Computed values

DFT-PBEsol predicts that Mg3Y3CuSi2 (10-10) (P-62m, no. 189) (18.5-Å-thick slab) has a work function Φ of 3.03 eV.
DFT-PBEsol predicts that Y3Rh2PdIn3 (10-10) (P-62m, no. 189) (19.4-Å-thick slab) has a work function Φ of 3.40 eV.
DFT-PBEsol predicts that a (0001) film of Ni2Sn3 (roughly 12 Å in thickness, outermost Sn sites occupied by Al) has a work function Φ of 4.46 eV.
HISS predicts that Ta2Nb2Mn (101) (I4/mmm, no. 139) (12.4-Å-thick slab) has a work function Φ of 3.36 eV.
DFT-r2SCAN predicts that the (10-10) surface of Ti6CoS2 (P-62m) (5.8 Å film) has a work function Φ of 3.81 eV.
DFT-PBEsol predicts that YbCuAs2 (100) (P4/nmm, no. 129) (7.8-Å-thick slab) has a work function Φ of 4.16 eV.
DFT-r2SCAN gives Ti4Ru (10-10) (R-3m, no. 166) (5.1-Å-thick slab) a work function Φ of 3.42 eV.
DFT-r2SCAN predicts that a (001) film of Rh3Ni4 (~12 Å slab cut parallel to {100} of the cubic parent structure, with Ir occupying the outermost Rh sites) (remark: doubtful) has a work function Φ of 5.58 eV.
optB86b-vdW gives alpha-uranium disilicide (100) (7.7-Å-thick slab) a work function Φ of 3.96 eV. In experiments on USi2 (phase not stated), the work function is 3 eV (thermionic emission).
r²SCAN+SOC gives Au5CuSn6 (10-10) (P-31m, no. 162) (19.3-Å-thick slab) a work function Φ of 4.55 eV.
DFT (LDA) predicts that ScTi2N2 (010) (Immm, no. 71) (4.1-Å-thick slab) has a work function Φ of 3.27 eV.
DFT-r2SCAN predicts that La3Co2Si2N3 (100) (I4/mmm, no. 139) (3.8-Å-thick slab) has a work function Φ of 2.40 eV.
DFT-PBEsol gives InGa4Al (100) (C2/m, no. 12) (6.8-Å-thick slab) a work function Φ of 4.21 eV.
DFT-PBEsol gives the (110) surface of RuIr4 (I4/m) (17.1 Å film) a work function Φ of 5.06 eV.
HSEsol predicts that Ti2V4W3 (0001) (P-3m1, no. 164) (8.0-Å-thick slab) has a work function Φ of 4.37 eV.
DFT-r2SCAN gives Ag2Cu (001) (P4/nmm, no. 129) (11.1-Å-thick slab) a work function Φ of 4.22 eV.